We ran DD-PBE0 on O interstitial in amorphous In-Ga-O (In:Ga = 3:1) (at a site where it rests at charge 0 as a peroxide ion, with O bonded to In at 2.11 Å, In at 2.13 Å, and O bonded to In at 2.12 Å, Ga at 2.14 Å) (remark: a learned potential made the glass; not checked against measurements, and a related check on crystals missed; one site in one model; includes a lasting rearrangement of the glass) and found that its transition level (0/2-) below E_c is 1.15 eV.

We ran HSE06 (relaxed in HSE06) on H interstitial in amorphous In-Si-O (In:Si = 14:1) (152-atom sample no. 1) (remark: a learned potential made the glass; not checked against measurements; the RPA puts such levels lower in energy) and found that its (+1/-1) transition level below the conduction band minimum (most stable site for each charge state, hydride only for charge -1) is -1.19 eV and its E_CBM − ε(+1/-1), each charge state in its own ground-state site is -1.19 eV.

When F_O in amorphous In-Ga-Zn-O (In:Ga:Zn = 3:1:2) (at an O site originally bonded to In at 2.08 Å, In at 2.16 Å, In at 2.20 Å, In at 2.28 Å) is calculated with HSE06 (relaxed in HSE06) (remark: a learned potential made the glass; not checked against measurements; one site in one model; one of its charges may have a lower form), the transition level (+/-) below E_c is -0.67 eV.

When oxygen interstitial (O_i) in low-density amorphous InGaZnO4, density 5.53 g/cc (at a site where it rests at charge 0 as a peroxide ion, with O bonded to Zn at 2.00 Å, In at 2.16 Å, and O bonded to Zn at 2.06 Å, Zn at 2.11 Å, In at 2.28 Å) is calculated with HSE06 hybrid DFT (remark: a learned potential made the glass; not checked against measurements, and a related check on crystals missed; the RPA puts such levels lower in energy; one site in one model; includes a lasting rearrangement of the glass), the transition level (0/2-) below E_c is 0.92 eV.

When B-site Co substitutional in a freestanding hexagonal BN sheet is calculated with dielectric-dependent range-separated hybrid r²SCAN (remark: the conduction band edge is a weakly bound state; such values missed their lab check), the donor level (+/0) below E_c is 6.88 eV and the acceptor level (0/-) below E_c is 3.49 eV.

We ran HSE06 (relaxed in HSE06) on interstitial O in non-crystalline Ga2O3 (at a site where it rests at charge 0 as a peroxide ion, with O bonded to Ga at 1.97 Å, Ga at 1.98 Å, and O bonded to Ga at 1.94 Å, Ga at 1.95 Å) (remark: a learned potential made the glass; not checked against measurements, and a related check on crystals missed; one site in one model; includes a lasting rearrangement of the glass) and found that its double acceptor level (-/2-) below E_c is 2.06 eV, its transition level (0/2-) above E_v is 1.94 eV and its double acceptor level (-/2-) above E_v is 1.55 eV.

When H interstitial in amorphous In-W-O (In:W = 14:1) (mean over sites) is calculated with DD-PBE0 (remark: a learned potential made the glass; not checked against measurements; single trapped electrons weren't searched, and may be lower in hybrids; some of its traps are shallow in r2SCAN, and may ionise in a larger cell), the transition level (+/-) below E_c is -0.56 eV and the thermodynamic transition level ε(+1/-1) measured downwards from the CBM, after any downhill hop in each charge state is -0.57 eV.

When N on O's site in amorphous In-Ga oxide (In:Ga = 1:5) (mean over sites) is calculated with HSE06 hybrid DFT (remark: a learned potential made the glass; not checked against measurements, and a related check on crystals missed; the RPA puts such levels lower in energy), the transition level (+/-) below E_c is 1.21 eV.

When H interstitial in amorphous In-Mg-O (In:Mg = 5:1) (mean over sites) is calculated with r2SCAN meta-GGA (remark: a learned potential made the glass; not checked against measurements; the RPA puts such levels lower in energy), the thermodynamic transition level (+1/-1) below E_C (only the hydride considered at q = -1) is -1.39 eV.

When interstitial H in amorphous In-Hf oxide (In:Hf = 5:1) (155-atom sample no. 5) is calculated with DD-PBE0 (remark: a learned potential made the glass; not checked against measurements), the (+1/-1) transition level below the conduction band minimum (most stable site for each charge state, hydride only for charge -1) is -0.56 eV and the E_CBM − ε(+1/-1), each charge state in its own ground-state site is -0.33 eV.

We ran HSE06 (relaxed in HSE06) on F_O in amorphous In-Ga-Zn-O (In:Ga:Zn = 2:3:1) (at an O site originally bonded to Ga at 1.86 Å, Ga at 2.06 Å, In at 2.20 Å, In at 2.23 Å) (remark: a learned potential made the glass; not checked against measurements; one site in one model; one of its charges may have a lower form; includes a lasting rearrangement of the glass) and found that its transition level (+/-) below E_c is -0.42 eV.

We ran HSE06 (relaxed in HSE06) on F on O's site in amorphous Ga-Zn oxide (Ga:Zn = 1:5) (at an O site originally bonded to Ga at 1.80 Å, Ga at 1.82 Å, Zn at 1.96 Å) (remark: a learned potential made the glass; not checked against measurements; one site in one model; one of its charges may have a lower form; the ion has left its site, so it's more like an interstitial near a neutral vacancy; includes a lasting rearrangement of the glass) and found that its transition level (+/-) below E_c is -0.62 eV.